r2SCAN meta-GGA predicts that an O-vacancy–2H complex near the interface of a SiO₂ overlayer on the polar GaN faces (2.5 Å into the amorphous SiO2 from interface 1, the Ga face, (0001), of GaN against SiO2) (remark: one site in one model; the defect moves or rebonds away from this site; not checked against measurements) has a total energy gain from adding 2 free H atoms, charge state +2 throughout of 5.81 eV and a binding energy of 2 H atoms with respect to free atoms, positive for bound, Fermi level at the middle of the GaN band gap of 5.61 eV.